{"formula": "zinc blende GaAs", "case": "boron–oxygen defect pair (B_Ga–O_As), charge 0, spin 1/2, about C3v symmetry, nucleus: As with 4 Ga at 2.45 to 2.46 Å, 5.85 Å from the atom with the most spin, mean of 3 alike", "xc": "HSE06 hybrid DFT", "remark": "this charge is never the stable one", "quadrupole coupling constant e²qQ/h of ⁷⁵As [MHz]": 3.47, "η_EFG": 0.89, "Voronoi spin population of the atom [electrons]": 0.021, "Ns↑ − Ns↓ in the atom's PAW sphere [electrons]": 0.003, "spin-up minus spin-down p occupation in the atom's PAW sphere [electrons]": 0.009}